DFT results

We ran PET-OMat-S (machine-learned potential) on orthorhombic LiCuGa2S4 [Ama2] and found that its energy relative to the I-4 order is 53.84 meV/atom.
We ran PET-MAD-S 1.6 (machine-learned potential) on triclinic ZnGa2S4 [P1] and found that its energy relative to the I-4 order is 20.65 meV/atom.
When orthorhombic In2GaAlN4 [Aem2] is calculated with GFN1-xTB (tight binding), the energy relative to the I-4 order is 8.158 meV/atom.
When SrCaZrTiO6 [P4/n] is calculated with AM05 (remark: doubtful: it includes the strain energy of another functional's geometry), the energy relative to the I-4 order is 2.795 meV/atom.
When tetragonal Ag2AlGaSe4 [I-42m] is calculated with SevenNet-l3i5 (machine-learned potential), the energy relative to the I-4 order is 25.73 meV/atom.
We ran DFT (r2SCAN) on orthorhombic HgIn2Te4 [Fmm2] and found that its energy relative to the I-4 order is 1.317 meV/atom.
We ran DFT (LDA) on orthorhombic Hg2GeSe4 [Fmm2] and found that its energy relative to the I-4 order is 25.58 meV/atom.
We ran DFT (r2SCAN) on AgCuIn2Se4 [Aem2] (remark: doubtful: it includes the strain energy of another functional's geometry) and found that its energy relative to the I-4 order is 32.33 meV/atom.
We ran DFT (PBEsol) on orthorhombic CdIn2S4 [Ama2] and found that its energy relative to the I-4 order is 18.41 meV/atom.
When CdIn2Te4 [Ama2] is calculated with DFT (PBE), the energy relative to the I-4 order is 13.76 meV/atom.
When tetragonal BaSrZrTiO6 [P4/n] is calculated with B3LYP (remark: doubtful: it includes the strain energy of another functional's geometry), the energy relative to the I-4 order is -4.169 meV/atom.
We ran SevenNet-0 (machine-learned potential) on orthorhombic Ag2ZnSnTe4 [Fmm2] and found that its energy relative to the I-4 order is 2.725 meV/atom.